DFT results

Ag1 S2 Y1 [#166] by r2SCAN+rVV10 → net magnetic moment μ 0.00 μ_B/atom
Be4 La1 P4 Rb1 [#123], treated as non-magnetic by r²SCAN → G-modulus 40.1 GPa, E-modulus 98.8 GPa
ordered W0.5Mo0.5Te2 [#187] by r²SCAN → mean atomic volume 27.0 Å³/atom
EuSO4 (europium(II) sulfate) [#14] by r²SCAN → computed minimum direct band gap 1.68 eV